Simulation summary

tetragonal rutile tin dioxide was studied in r2SCAN+rVV10, where its mass per unit volume equals 6.95 g/cc, its energy relative to the most stable decomposition products equals -548 meV/atom and its E_coh equals 5.01 eV/atom. In the lab, it shows a density of 7 g/cm³ (tetragonal) and a cohesive energy of 330 kcal/mol (rutile).
RbAlTiO4 (Cm) was studied in r²SCAN, where its mass per unit volume equals 2.90 g/cc, its energy relative to the most stable decomposition products equals 7 meV/atom and its E_coh equals 5.96 eV/atom.
rock-salt MgSe (Fm-3m) was studied in GGA-PBEsol, where its mass per unit volume equals 4.24 g/cc. In experiments on it, the density is 4.21 g/cm³ (rock salt).
Within r²SCAN, HoRu₂P₂ (I4/mmm) is found to have a mass per unit volume of 9.25 g/cc, an energy relative to the most stable decomposition products of -24 meV/atom and a N(EF) of 0.36 per eV per atom.